Q: What does DFT (LDA) give for a (211)-oriented tetragonal Hf2Si surface [I4/mcm]?
A: The E_vac − E_F is 4.39 eV.

Q: What does DFT-r2SCAN give for a (010)-oriented orthorhombic Th2Cu2Tl surface [Cmmm]?
A: The E_vac − E_F is 4.13 eV.

Task: estimate the r2SCAN+rVV10 result for a (131)-oriented monoclinic Sc6GaTe3S2 surface [C2/m].
Answer: E_vac − E_F 3.51 eV

Q: What does DFT-PBEsol give for the (100) surface of CuPSe [Pnma]?
A: The E_vac − E_F is 4.57 eV.